Simulation summary

When tantalum nickel boride (TaNi<sub>2</sub>B<sub>2</sub>) (Cmc2<sub>1</sub>) is calculated with r2SCAN, the unscreened Drude plasma frequency ħω_p is 3.48 eV, the minimum principal-axis bare plasma energy ħω_p,min is 2.68 eV, the lowest plasmon frequency is 22.13 eV, the Q<sub>LSP</sub> (−ε′/ε″) at 633 nm is 0.05, the fraction of incident sunlight absorbed by an opaque specimen is 43 % and the visible transmittance T<sub>vis</sub> at a film thickness of 10 nm is 24 %.

We ran HSE06 on YbBi<sub>2</sub>O<sub>4</sub>I (P4/mmm) and found that its theoretical band gap is 2.2 eV.

We ran r2SCAN+rVV10 on NaMgNpCl6 (P-31c) and found that its total magnetic moment per atom is 0.4 μB per atom.

We ran r2SCAN on intermetallic YAl<sub>6</sub> (P4/nbm) and found that its free-carrier plasma frequency is 4.53 eV, its root mean square (RMS) electron velocity on the Fermi surface is 9.03 ×10⁵ m/s, its bulk resistivity × electron mean free path is 23.4 ×10⁻¹⁶ Ω m², its minimum plasma frequency is 3.11 eV, its maximum plasma energy ħω_p is 5.09 eV and its product of bulk resistivity and mean free path (ρ<sub>0λ</sub>) along the optimal axis is 19.4 ×10⁻¹⁶ Ω m².

When lithium samarium terbium sulfide (Li<sub>3</sub>SmTb<sub>2</sub>S<sub>6</sub>) (C2/m) is calculated with r2SCAN shifted to the HSE06 gap (remark: 4f levels left out), the direct-transition absorption onset at α = 1 × 10⁴ cm⁻¹ is 3.72 eV, the theoretical absorption onset relative to the band gap is 0.96 eV, the direct-transition absorption onset at α = 10 × 10⁴ cm⁻¹ is 3.79 eV, the coefficient of direct absorption for 589 nm light is 0.00 per μm and the η<sub>max</sub> of an ideal 0.5 μm thick solar cell (direct transitions only) is 0.4 %.

We ran r2SCAN+rVV10 on GdPSe<sub>2</sub>S<sub>2</sub> (P-1) (remark: Some of its fitted couplings may be false, so none of these values can be relied on) and found that its Weiss temperature is -1.3 K.

When intermetallic CaPd<sub>8</sub>Al<sub>4</sub> (I4/mmm) is calculated with r2SCAN, the magnitude of the Al quadrupole coupling constant is 6.73 MHz and the max. NQR freq. (Al) is 2.01 MHz.

We ran r2SCAN on intermetallic La<sub>2</sub>RhAgGa (P2<sub>1</sub>/m) and found that its La 5d electron count per atom (filled states) is 2.1, its occupied La 5d band centre relative to E<sub>F</sub> is -2.02 eV, its La 4f electron count per atom (filled states) is 0.2, its occupied La 4f band centre relative to E<sub>F</sub> is -1.80 eV, its Rh 4d electron count per atom (filled states) is 8.3 and its occupied Rh 4d band centre relative to E<sub>F</sub> is -2.59 eV.

When Sr2La4Sn3O2 (I4/mmm) is calculated with r2SCAN, the shortest La–O distance is 2.53 angstrom, the shortest Sr–O distance is 2.66 angstrom and the shortest La–Sn distance is 3.36 angstrom.

We ran r2SCAN on La8RuAu2 (C2/m) and found that its DOS at E<sub>F</sub> is 0.97 per eV per atom.

When niobium chromium aluminum carbide (Nb<sub>2</sub>Cr<sub>4</sub>Al<sub>3</sub>C<sub>3</sub>) (C2/c) is calculated with r2SCAN, the Bader volume averaged over Nb sites is 14.3 Å³, the Bader volume averaged over Cr sites is 11.3 Å³, the Bader volume averaged over Al sites is 13.5 Å³ and the Bader volume averaged over C sites is 10.0 Å³.

When plutonium telluride (PuTe) (Pm-3m) is calculated with r2SCAN+rVV10, the modulus of the Pu atomic spin moment with SO coupling is 5.29 Bohr magnetons and the total spin magnetic moment with spin-orbit coupling is 5.87 μB per formula unit.